First-principles data

Compound  Symmetry  System  Functional  Result
RbNaCuP  #11  neutral P vacancy defect (VP), 32-atom cell  DFT-r2SCAN  net spin magnetic moment per cell 0.989 Bohr magnetons
Ni5Al  #189  -  OFR2  D(E) averaged from about 0.4 eV below to about 0.4 eV above E_F 1.341 states/eV per atom; spin polarization near the Fermi level -25.94 %; largest local magnetic moment (spin contribution) 0.262 Bohr magnetons
Cs2KInBr4  #10  neutral Cs on the K site (CsK), 32-atom cell  DFT-PBEsol  computed largest eigenvalue gap in the neighborhood of the Fermi level 2.818 eV; computed energy separation between the highest filled and lowest empty states 2.818 eV
BaAlGa3O7  #173  -  DFT-HSE06  Voigt–Reuss–Hill shear modulus 76.87 GPa; Hill Young's modulus E_H 197.4 GPa; ΔH_mix relative to BaGa4O7 (P63/m) and BaAl4O7 (P63/m) -6.313 meV per atom; Poisson's ratio (Voigt–Reuss–Hill average) 0.284; polycrystalline P-wave velocity 6.863 km/s; polycrystalline shear wave velocity 3.769 km/s